Calculations on an ultrathin sheet of Sb₂Te₂S with DFT (LDA) yield an ionization energy of 5.13 eV. Calculations on the (110) surface plane of tetragonal ordered Mg₀.₅Cd₀.₅Se (I4̄2d) (4.2 Å film) with DFT-PBE yield an ionization energy of 6.08 eV.